First-principles data

With HSE06, we obtain for Cu$_4$BP (No. 123) (constrained to the Ni$_4$BP lattice) a D(E) averaged from about 0.2 eV below to about 0.2 eV above E$_F$ of 0.304 states/eV per atom.

Calculations on Cu$_4$SrP$_2$ (No. 166) with r2SCAN yield a D(E) averaged from about 0.2 eV below to about 0.2 eV above E$_F$ of 0.202 states/eV per atom.

Calculations on RhMnCaP$_2$ (No. 119) (uniaxially strained by -0.5% along [100]) with HSE06 yield a D(E) averaged from about 0.2 eV below to about 0.2 eV above E$_F$ of 0.259 states/eV per atom, a total energy per atom referenced to zero strain of 0.298 meV/atom and a tension-positive uniaxial stress of -1.328 GPa.

Calculations on YZnMg (No. 189) with LDA yield a D(E) averaged from about 0.2 eV below to about 0.2 eV above E$_F$ of 0.978 states/eV per atom.

Calculations on NiHg (No. 221) (biaxially strained by -1.5% in the (001) plane) with TPSS yield a D(E) averaged from about 0.2 eV below to about 0.2 eV above E$_F$ of 0.601 states/eV per atom and an average electron speed at the Fermi level of 5.490 10⁵ m/s.

With BEEF-vdW, we obtain for GaPt$_5$ (No. 12) a D(E) averaged from about 0.2 eV below to about 0.2 eV above E$_F$ of 0.901 states/eV per atom.

With rVV10, we obtain for Hf2TiS2Se4 (P3m1) (-4.5% biaxial strain in the (0001) plane) a D(E) averaged from about 0.2 eV below to about 0.2 eV above E$_F$ of 0.210 states/eV per atom, a total energy per atom referenced to zero strain of 43.89 meV/atom and an avg. in-plane stress (+ = tension) of -6.844 GPa.

Calculations on ScZnSe$_2$ (No. 166) (constrained to the MgScSe$_2$ lattice) with PBEsol yield a D(E) averaged from about 0.2 eV below to about 0.2 eV above E$_F$ of 0.589 states/eV per atom, an average electron speed at the Fermi level of 3.051 10⁵ m/s, a Drude ħω_p (rms average over x, y and z) of 2.901 eV, a ħω_p,ab of 2.566 eV, a Drude plasma frequency for light polarized along c of 3.475 eV and a ρ × λ (directional average) of 20.92 10⁻¹⁶ Ω m².